{"formula": "gallium nitride GaN", "case": "F_i–Mn_Ga complex, charge +2, spin 1/2, about Cs symmetry, nucleus: Ga with 4 N at 1.93 to 1.99 Å, 3.19 Å from the atom with the most spin, mean of 2 alike", "xc": "HSE06", "remark": "may be spin-contaminated; the isotropic part lacks core polarization", "smallest-magnitude principal value of the ⁶⁹Ga hyperfine tensor [MHz]": 45.1, "middle principal value of A(⁶⁹Ga) by magnitude [MHz]": 46.0, "⁶⁹Ga principal hyperfine coupling constant (largest in magnitude) [MHz]": 57.0}